Simulation summary

δ-Ni2Si(100) slab in which one Ni atom 4.4 Å below the Ni-terminated surface is replaced by Ge, axes chosen so that b < a < c by rev-vdW-DF2 (remark: this method missed its lab check on pure metals; the clean slab may be magnetic) => Ge_Ni defect formation energy (μ_Ge from solid Ge, μ_Ni from ferromagnetic bulk Ni) 2.25 eV
stepped Ru(10-15) with one Ru atom at a depth of 0.8 Å replaced by F, fluorine relaxes away from the ideal site by r²SCAN+rVV10 on rescaled rev-vdW-DF2 geometries (remark: the same calculation in rev-vdW-DF2 missed its lab check on pure metals; metastable, as the impurity lies lower away from the site) => E_sub (F from HF(g) − ½H2(g), Ru to Ru(s)) 1.05 eV, segregation energy relative to the equivalent site 3.9 Å below the surface (negative if this site is favored) -3.34 eV
stepped Ir(211) with one Ir atom at a depth of 4.6 Å replaced by Cl by r²SCAN+rVV10 on rescaled rev-vdW-DF2 geometries (remark: the same calculation in rev-vdW-DF2 missed its lab check on pure metals) => E_sub (Cl from HCl(g) − ½H2(g), Ir to Ir(s)) 5.16 eV
Co(0001) (FM state) with Mo on one Co site 1.9 Å deep by rev-vdW-DF2 (remark: this method missed its lab check on pure metals) => Mo_Co defect formation energy (μ_Mo from solid Mo, μ_Co from ferromagnetic bulk Co) 0.59 eV, segregation energy relative to the equivalent site 4.0 Å below the surface (negative if this site is favored) -0.01 eV
Ni_Si in ScSi(010) (Sc-terminated, site depth 0.4 Å), axes c < a < b by RPBE on rescaled rev-vdW-DF2 geometries (remark: the same calculation in rev-vdW-DF2 missed its lab check on pure metals) => substitutional defect formation energy E_f (μ_Ni from ferromagnetic bulk Ni, μ_Si from bulk Si) 0.56 eV
Au substituting for Ta in amorphous Ta75Si25, averaged over sites by r²SCAN (remark: not checked against measurements; a learned potential made the glass) => substitutional energy with respect to bulk gold and bulk tantalum 0.47 eV
single Hf-for-Al substitution 4.4 Å under the mixed Al–Ir termination of IrAl(110) by rev-vdW-DF2 (remark: this method missed its lab check on pure metals) => Hf-for-Al substitution energy vs. solid hafnium and aluminum 0.24 eV
Zn in place of one Ni atom in the top plane of the ferromagnetic Ni(111) surface by RPBE on rescaled rev-vdW-DF2 geometries (remark: the same calculation in rev-vdW-DF2 missed its lab check on pure metals) => Zn_Ni defect formation energy (μ_Zn from solid Zn, μ_Ni from ferromagnetic bulk Ni) -0.80 eV, segregation energy relative to the equivalent site 4.0 Å below the surface (negative if this site is favored) -0.46 eV
Ti in place of one Ru atom 2.2 Å below the Ru/Si-terminated CsCl-type RuSi(110) surface by RPBE on rescaled rev-vdW-DF2 geometries (remark: the same calculation in rev-vdW-DF2 missed its lab check on pure metals) => Ti-for-Ru substitution energy vs. solid titanium and ruthenium 0.43 eV, segregation energy relative to the equivalent site 4.2 Å below the surface (negative if this site is favored) -0.57 eV
Pt substituting for one W atom at a depth of 4.4 Å in W(110) by RPBE on rescaled rev-vdW-DF2 geometries (remark: the same calculation in rev-vdW-DF2 missed its lab check on pure metals) => Pt-for-W substitution energy vs. solid platinum and tungsten 0.87 eV
single Al-for-Si substitution 3.4 Å under the mixed Si–Ti termination of TiSi(210), axes b < c < a by RPBE on rescaled rev-vdW-DF2 geometries (remark: the same calculation in rev-vdW-DF2 missed its lab check on pure metals) => Al-for-Si substitution energy vs. solid aluminum and silicon 0.98 eV, segregation energy relative to the equivalent site 5.0 Å below the surface (negative if this site is favored) 0.09 eV
B_Ru in RuAl(100) (Al-terminated, site depth 4.3 Å), boron relaxes away from the ideal site by r²SCAN+rVV10 on rescaled rev-vdW-DF2 geometries (remark: the same calculation in rev-vdW-DF2 missed its lab check on pure metals) => formation energy of substitutional B at the Ru site relative to BH3(g) − 3/2 H2(g) and Ru(s) 1.37 eV
As_Nb in NbSi2(10-12) (Si-terminated, site depth 0.7 Å), arsenic relaxes away from the ideal site by r²SCAN+rVV10 on rescaled rev-vdW-DF2 geometries (remark: the same calculation in rev-vdW-DF2 missed its lab check on pure metals) => formation energy of substitutional As at the Nb site relative to AsH3(g) − 3/2 H2(g) and Nb(s) 1.01 eV
single I-for-Si substitution 3.3 Å under the mixed Ni–Si termination of NiSi(010), axes chosen so that b < a < c by RPBE on rescaled rev-vdW-DF2 geometries (remark: the same calculation in rev-vdW-DF2 missed its lab check on pure metals) => E_sub (I from HI(g) − ½H2(g), Si to Si(s)) 3.94 eV, segregation energy relative to the equivalent site 5.0 Å below the surface (negative if this site is favored) -0.10 eV
Ta_Mo in Mo3Si(110) (Si-terminated, site depth 0.6 Å) by rev-vdW-DF2 (remark: this method missed its lab check on pure metals) => Ta-for-Mo substitution energy vs. solid tantalum and molybdenum -0.46 eV, segregation energy relative to the equivalent site 4.1 Å below the surface (negative if this site is favored) -0.29 eV
O substituting for one Cu atom at a depth of 3.7 Å in Cu(110), oxygen relaxes away from the ideal site by RPBE on rescaled rev-vdW-DF2 geometries (remark: the same calculation in rev-vdW-DF2 missed its lab check on pure metals) => substitution energy of O for Cu (O referenced to gas-phase H2O minus H2, Cu to solid Cu) 2.88 eV
Zn in place of one Co atom 0.9 Å below the Co/Si-terminated CoSi(100) surface, Zn relaxes off the site by BEEF-vdW on rescaled rev-vdW-DF2 geometries (remark: the same calculation in rev-vdW-DF2 missed its lab check on pure metals; the clean slab may be magnetic) => Zn_Co defect formation energy (μ_Zn from solid Zn, μ_Co from ferromagnetic bulk Co) 0.98 eV
single C-for-Co substitution 4.1 Å under the mixed Al–Co termination of CoAl(110), carbon relaxes away from the ideal site by BEEF-vdW on rescaled rev-vdW-DF2 geometries (remark: the same calculation in rev-vdW-DF2 missed its lab check on pure metals) => formation energy of substitutional C from gaseous CH4, yielding 2 H2(g) and ferromagnetic bulk Co 5.41 eV
B in place of one Si atom 2.3 Å below the Mo/Si-terminated tetragonal MoSi2(110) surface by RPBE on rescaled rev-vdW-DF2 geometries (remark: the same calculation in rev-vdW-DF2 missed its lab check on pure metals) => formation energy of substitutional B at the Si site relative to BH3(g) − 3/2 H2(g) and Si(s) 0.75 eV, segregation energy relative to the equivalent site 4.5 Å below the surface (negative if this site is favored) -0.10 eV
Ti in place of one Si atom in the top plane of the Si/Ti-terminated C54-TiSi2(131) surface, shortest axis a, longest axis c by BEEF-vdW on rescaled rev-vdW-DF2 geometries (remark: the same calculation in rev-vdW-DF2 missed its lab check on pure metals) => Ti-for-Si substitution energy vs. solid titanium and silicon 0.92 eV, segregation energy relative to the equivalent site 4.6 Å below the surface (negative if this site is favored) 0.07 eV
Ti substituting for one Si atom at a depth of 1.5 Å in Si-terminated IrSi(011), axes chosen so that b < a < c by BEEF-vdW on rescaled rev-vdW-DF2 geometries (remark: the same calculation in rev-vdW-DF2 missed its lab check on pure metals; a whole plane shifted sideways, so it may depend on the slab's size) => Ti-for-Si substitution energy vs. solid titanium and silicon 0.44 eV
P substituting for one Rh atom at a depth of 2.2 Å in Rh(111) by r²SCAN+rVV10 on rescaled rev-vdW-DF2 geometries (remark: the same calculation in rev-vdW-DF2 missed its lab check on pure metals; the slab may have a lower magnetic state) => formation energy of substitutional P at the Rh site relative to PH3(g) − 3/2 H2(g) and Rh(s) -0.60 eV, segregation energy relative to the equivalent site 4.3 Å below the surface (negative if this site is favored) -0.37 eV
Ir substituting for Ta in amorphous Ta50N32O18, averaged over sites by r²SCAN (remark: not checked against measurements; a learned potential made the glass) => substitutional energy with respect to bulk iridium and bulk tantalum 1.50 eV
O in place of one N atom 2.1 Å below the TiN(100) surface by RPBE on rescaled rev-vdW-DF2 geometries (remark: the same calculation in rev-vdW-DF2 missed its lab check on pure metals; run without spin, though it may be magnetic) => substitution energy (O taken from gaseous H2O minus H2, N returned to gaseous NH3 minus 3/2 H2) 0.32 eV